DFT results

Calculations on Ba₂CdSeO₆ (Fm3̄m) with r²SCANh yield a calculated band gap of 1.48 eV. With r2SCAN, we obtain for CsCrSb₂S₇ (C2) a mean electron mass of 0.39 electron masses.